RbLiPdF6 (space group P312, trigonal) was studied in PBEsol, where its K0 equals 27 GPa.
Ba3In2O5Se (space group P4/mmm, tetragonal) was studied in SevenNet-0 (machine-learned potential), where its K0 equals 66 GPa.
Within PET-OMAD-S (machine-learned potential), AlGa2P2Sb (space group Cm) is found to have a K0 of 68 GPa.
CsSbO2 (space group C2/c, monoclinic) was studied in r2SCAN, where its K0 equals 25 GPa.